DFT results

CoCl2* + H* → CoCl* + HCl* step on the (110) surface of CoAl with mixed Al/Co termination; RPBE//rev-vdW-DF2 (remark: the program warned about an electronic state); activation energy Ea (reference: reactants adsorbed separately) 1.59 eV
Gd-doped wurtzite Ga0.75Sc0.25N with Gd on 8.33% of cation sites, fully relaxed, single Ga32Sc12Gd4N48 SQS; r2SCAN+rVV10 (remark: not checked against measurements); piezoelectric coupling coefficient kt^2 11.0 %
the gas-phase reaction SnMe3(Me-amd) → SnMe2(Me-amd) + Me, Me-amd: N,N'-dimethylacetamidinato; ωB97M(2)//PBE0-D3(BJ); enthalpy of bond dissociation at 298 K 292.2 kJ mol⁻¹
a-Al2O3 between two Mo(110) contacts (6.2 extra O/nm²), O atom (bonded to 4 Al at 1.79 to 2.13 Å; 3.4 Å into the amorphous Al2O3 from the electrode's outer plane) in a stack; PBEsol ΔSCF on r2SCAN geometries (remark: atoms' shifts narrowly missed their lab check; one small model of the interface; the stack has a lower, rebuilt form; the oxide's binding energies are probably too high); O 1s binding energy relative to the Fermi level, calibrated to one measured line 532.26 eV
wurtzite aluminum nitride, complex of an interstitial H atom and an interstitial H atom (H_i–H_i), charge -1, spin 1/2, about C3v symmetry, nucleus: Al with 4 N at 1.87 to 1.90 Å, 3.67 Å from the atom with the most spin, mean of 3 alike; r2SCAN on HSE06 geometries (remark: this charge is never the stable one; the isotropic part lacks core polarization); ²⁷Al isotropic hyperfine coupling constant 3.71 MHz; ²⁷Al dipolar hyperfine coupling b (A∥ = a_iso + 2b) 0.43 MHz
β-silicon nitride, Ge-on-N substitution (Ge_N), lowest-energy configuration for each charge state; r2SCAN (remark: its two charges lie on unlike sites or axes; not checked against measurements); (+1/-1) defect level above the top of the valence band 2.44 eV; pressure coefficient of ε(+1/-1) − EV -12 meV/GPa; pressure derivative of the (+1/-1) level depth below the conduction-band minimum 26 meV/GPa
2-atom In cluster on the bare m-HfO2(-111) surface, most stable structure located, not reacted with the substrate; rev-vdW-DF2 (remark: the same calculation in r2SCAN+rVV10 missed its lab check); binding energy per atom relative to isolated adatoms (positive = bound) 0.27 eV; ΔE for detaching one adatom to infinite separation on the surface 0.54 eV; mean adsorption energy per atom relative to free atoms (positive = exothermic) 1.59 eV
gaseous Fe(C6H6), name: (benzene)iron; B2GP-PLYP-D3(BJ)//ωB97X-D3(BJ) (remark: not checked against measurements; a structure keeps a stray imaginary mode); adiabatic ionization energy 5.35 eV
Rh (rhodium) (Fm-3m, no. 225), isolated [110] nanowire with a diameter of 0.81 nm, made, 10-atom repeat unit, axial transport at 300 K; PBEsol on rescaled r2SCAN geometries (remark: not checked against measurements; functionals differ widely on its moments); G_ball (ΔEF = -0.2 eV) 11.9 G₀; G_ball (ΔEF = -0.1 eV) 12.3 G₀; G_ball (ΔEF = +0.1 eV) 12.2 G₀; G_ball (ΔEF = +0.2 eV) 11.2 G₀
aqueous cleavage of the Si-N bond of Si(OH)3-NH2 (a cluster model of silicon nitride) by NH2OH (by its O), microsolvated by 3 extra waters, 1 mol/L etchant, associative route; B3LYP-D4/C-PCM (remark: this method missed its lab check; ωB97M-V's Si-N barriers are far below those from measured etch rates); increase in Gibbs energy at 25 °C across the pair of points setting the barrier in ωB97M-V 48.6 kJ mol⁻¹
fcc cobalt, substitutional Ru impurity (Ru_Co); PBEsol (remark: the same calculation in RPBE missed its lab check); defect relaxation volume 4.1 Å^3; slope of the defect formation energy versus biaxial strain in the (111) plane (tensile positive) -89 meV/%; slope of defect formation energy vs. axial tensile strain, uniaxial stress in the [100] direction -17 meV/%
gas-phase dissociation Ge(OEt) → Ge + OEt; ωB97M-V//ωB97X-D3(BJ) (remark: not checked against measurements; an atom's spin-orbit lowering may be too small; a structure keeps a stray imaginary mode); BDE(0 K) 3.61 eV
near-interface V_O, a-Al2O3 on bixbyite In2O3(001), 5.2 Å from interface 1 in a-Al2O3, coordinated by 3 Al; HISS (remark: one site in one model; one charge is only metastable; the defect moves or rebonds away from this site; not converged with the cell's size; the same calculation in HSE06 missed its lab check); E(+1/0) − EV in bixbyite In2O3 4.90 eV
gas-phase dissociative electron attachment e⁻ + Te(iPr)Cl → Te(iPr)⁻ + Cl; B2GP-PLYP-D3(BJ)//ωB97X-D3(BJ) (remark: not checked against measurements); Eth (thermochemical, 0 K) 0.92 eV
amorphous indium gallium zinc oxide with an atomic ratio of In:Ga:Zn = 1:1:4, O atom (neighbours Zn at 1.93 Å (which has 3 O), Zn at 1.94 Å (4 O), Zn at 1.98 Å (4 O), Zn at 2.00 Å (5 O); H at 2.22 Å; 2.22 Å from the defect) at an O vacancy holding two H (charge +1; as two H on metals; the missing O was bonded to 1 In and 3 Zn; nearest metals Zn at 1.8 Å, Zn at 1.9 Å, Zn at 2.1 Å, In at 2.6 Å and Ga at 3.2 Å); r2SCAN (remark: a learned potential made the glass; this form is never the stable one in HSE06); ¹⁷O isotropic hyperfine coupling constant -39.0 MHz; principal value of A(¹⁷O) with the smallest magnitude -12.0 MHz; principal ¹⁷O hyperfine coupling constant of intermediate magnitude -12.0 MHz; principal ¹⁷O HFCC (largest in magnitude) -94.0 MHz
Cl segregated to the coincidence interface between Ru(0001) and Si-terminated 3C-SiC(111), one solute atom per 0.76 nm², with SiC strained 1.4% and 1.4% to fit a 4:3 surface-cell match at 30° rotation; r2SCAN (remark: this method missed its lab check; an idealized interface, with no sites tried inside the SiC; includes a transfer of charge that parted faces wouldn't have); change in ideal work of separation per segregant atom, Rice-Wang thermodynamic model, segregant on the SiC fracture surface (negative if embrittling) -5.13 eV; change in work of separation per unit area, solute on the SiC fracture surface -1.08 J m-2